{"formula": "Y3Ir2PtSn3", "sg": "P-62m", "xc": "r²SCAN", "N(E_F) including spin-orbit coupling [per eV per atom]": 0.43}
{"formula": "KTi3F9", "sg": "C2", "xc": "r2SCAN+U", "magnetization M [μ_B/atom]": 0.31}
{"formula": "SrCdB2O5", "sg": "C2/c", "xc": "r²SCAN", "slope of E_g versus pressure [meV/GPa]": 40.6, "calculated change in band gap per unit volumetric strain [eV]": -3.76, "calculated derivative of the smallest direct gap with respect to ln V [eV]": -3.40, "B [GPa]": 92.7}
{"formula": "Pb2HgNpO6", "sg": "R3", "xc": "r²SCAN", "neptunium 6d occupation number per atom": 1.7, "occupied Np 6d band center relative to the valence band maximum [eV]": -3.98, "neptunium 5f occupation number per atom": 3.6, "occupied Np 5f band center relative to the valence band maximum [eV]": -1.48, "oxygen 2p occupation number per atom": 4.7, "occupied O 2p band center relative to the valence band maximum [eV]": -2.47}